DFT (PBEsol) predicts that cubic Mo2IrNiSi2 in F-43m (at 4 GPa) has an average volume per atom of 14.9 Å³ per atom.